DFT results

Compound	Space group	Case	Method	Remark	Defect formation energy [eV]
Mg$_{5}$VO$_{6}$	C2/m, #12	neutral vacancy on the Mg sublattice (v$_{Mg}$) (site 1 of 3), 36 atoms per supercell, pure elements as reference	r²SCAN+D3(BJ)	-	2.3
La$_{3}$GaO	P4/mmm, #123	neutral interstitial Ga (Ga$_{i}$), 25 atoms per supercell, pure elements as reference	LDA	doubtful: it includes the strain energy of another functional's geometry	0.2
Pt$_{5}$Ni$_{3}$Si$_{8}$	Pm, #6	neutral vacancy on the Si sublattice (VSi) (site 7 of 8), 32 atoms per supercell, pure elements as reference	PET-OMAD-S (machine-learned potential)	-	1.6
Re$_{2}$SeTe$_{3}$	P-1, #2	neutral interstitial Te (Te$_{i}$), 36 atoms per supercell, pure elements as reference	rVV10	-	3.0
Pb$_{2}$Cd$_{2}$SSe$_{3}$	P1, #1	neutral O in an interstitial position (O$_{i}$), 32 atoms per supercell, pure elements as reference	SevenNet-0 (machine-learned potential)	-	-0.4
Mo$_{2}$CoNi	P4/mmm, #123	neutral vacancy on the Ni sublattice (VNi), 32 atoms per supercell, pure elements as reference	r²SCAN+rVV10	-	2.5
FeAl$_{5}$	I4/mcm, #140	neutral antisite Al on the Fe sublattice (AlFe), 24-atom simulation cell, Al-rich chemical potentials	PET-OMat-S (machine-learned potential)	-	0.6
TaMo$_{3}$Se$_{7}$Te	Cm, #8	neutral vacancy on the Se sublattice (VSe) (site 3 of 7), 24 atoms per supercell, pure elements as reference	r2SCAN	doubtful: it includes the strain energy of another functional's geometry	2.9
In$_{4}$Al$_{2}$N$_{5}$As	Cm, #8	neutral vacancy on the N sublattice (VN) (next to 4 In), 36 atoms per supercell, pure elements as reference	r2SCAN	-	1.7
Sn4Ge3	P1	neutral Ge vacancy (site 5 of 6), 28-atom cell, Ge-rich	LDA	doubtful: it includes the strain energy of another functional's geometry	1.4
In$_{2}$Ga$_{3}$P$_{4}$As	Cm, #8	neutral vacancy on the Ga sublattice (VGa) (site 2 of 3), 30 atoms per supercell, pure elements as reference	r2SCAN	doubtful	4.6
Mg$_{3}$Hf$_{3}$Zr	P6$_{3}$/m, #176	neutral vacancy on the Hf sublattice (VHf), 28 atoms per supercell, pure elements as reference	PET-OMAD-S (machine-learned potential)	-	1.8
Pd$_{5}$SnSe$_{2}$	-	neutral antisite Se on the Sn sublattice (SeSn) in a sheet, 32 atoms per supercell, pure elements as reference	PET-MAD-S 1.6 (machine-learned potential)	-	1.8
HfPTe	C2/m	neutral Hf vacancy, 30-atom cell, from the pure elements	SevenNet-l3i5 (machine-learned potential)	doubtful: it relaxed to a cell whose proportions differ from the given one's by over 8%	4.0
Ga$_{2}$AlPAs$_{2}$	C2, #5	neutral vacancy on the As sublattice (VAs) (site 3 of 4), 48 atoms per supercell, pure elements as reference	PBEsol+D3	doubtful: it includes the strain energy of another functional's geometry	3.5
Mg3Y3AuCu2	P31m	neutral Cu vacancy, 27-atom cell, from the pure elements	r2SCAN	-	1.0
CoCu$_{3}$In$_{6}$	P3m1, #156	neutral interstitial Co (Co$_{i}$), 30 atoms per supercell, pure elements as reference	MACE-MPA-0 (machine-learned potential)	-	0.8
CdZn$_{3}$STe$_{3}$	Pm, #6	neutral antisite S on the Te sublattice (STe) (site 1 of 3), 32 atoms per supercell, pure elements as reference	r²SCAN+D3(BJ)	-	-0.6
Cu$_{2}$InSe$_{2}$S	Cc, #9	neutral antisite S on the Se sublattice (SSe) (next to 2 Cu and 2 In), 36 atoms per supercell, pure elements as reference	BEEF-vdW	doubtful: it includes the strain energy of another functional's geometry	-0.3
MgCd2Cl6	-	neutral Cl vacancy (next to 3 Cd) in a sheet, 27-atom cell, from the pure elements	MACE-MPA-0 (machine-learned potential)	-	2.8
Ti3Cu4Si2	P-62m	neutral Ti-on-Cu antisite (9-fold site), 27-atom cell, from the pure elements	r2SCAN	-	1.7
indium(I) bromide	Cmcm, #63	neutral vacancy on the In sublattice (VIn), 24-atom simulation cell, Br-rich chemical potentials	PBEsol	-	-0.8
FeTeSe	P2/m, #10	neutral vacancy on the Se sublattice (VSe), 24 atoms per supercell, pure elements as reference	MACE-MPA-0+D3(BJ) (machine-learned potential)	-	2.1
CsKNiC$_{4}$N$_{4}$	C2/c, #15	neutral vacancy on the N sublattice (VN) (site 1 of 2), 44 atoms per supercell, pure elements as reference	TM	doubtful: it includes the strain energy of another functional's geometry	3.2
SnGe6	P-1	neutral Ge vacancy (site 4 of 6), 28-atom cell, Ge-rich	r2SCAN	doubtful: it includes the strain energy of another functional's geometry	1.9
La6GeBi2Te3	C2/m	neutral Ge-on-Te antisite (site 2 of 2), 36-atom cell, from the pure elements	r2SCAN	-	1.7
Cu$_{7}$BiO$_{12}$	Im-3, #204	neutral vacancy on the Cu sublattice (VCu) (4-fold site), 40 atoms per supercell, pure elements as reference	r2SCAN	-	5.2
NaUO$_{4}$	R-3m, #166	neutral vacancy on the O sublattice (VO) (4-fold site), 24 atoms per supercell, pure elements as reference	HSE06	doubtful: it includes the strain energy of another functional's geometry	-1.6
Zr6RuIn	R-3	neutral In vacancy, 32-atom cell, from the pure elements	PBEsol	-	3.5
Fe2ZnGa	P4/mmm	neutral Fe vacancy, 32-atom cell, from the pure elements	PBEsol	-	0.8
LiZn$_{2}$GaO$_{4}$	I-42m, #121	neutral vacancy on the Zn sublattice (VZn), 32 atoms per supercell, pure elements as reference	r2SCAN	-	6.3
BaAlP$_{2}$O$_{8}$	P-3m1, #164	neutral vacancy on the O sublattice (VO) (4-fold site), 36 atoms per supercell, pure elements as reference	HSE06	doubtful: it includes the strain energy of another functional's geometry	-1.3